Computed values

With HSE06, intrinsic part, bands filled at 300 K, we obtain for In4PbBi3 in P4mm a spin Hall conductivity in HSE06 with the spin along its own flow of 77 ħ/e S/cm.

With HSE06, intrinsic part, bands filled at 300 K, we obtain for D024 ZrPt3 (remark: two meshes differ by 19) a spin Hall conductivity in HSE06 with the spin along its own flow of 17 ħ/e S/cm.